DFT results

- amorphous phase of InGaZnO4 (3 K/ps quench), In atom (bonded to 5 O; to 6 O without the defect; 3.98 Å from the defect) at an O vacancy holding one H (charge +1; as H on metal; the missing O was bonded to 2 Ga and 1 Zn; nearest metals Ga at 1.8 Å, Ga at 2.0 Å, Zn at 2.7 Å, Zn at 2.9 Å and Zn at 3.2 Å): r²SCAN (remark: such values missed their lab check, which had only other elements; a learned potential made the glass) indium-115 quadrupolar coupling C_Q -412 MHz, EFG asymmetry parameter η 0.23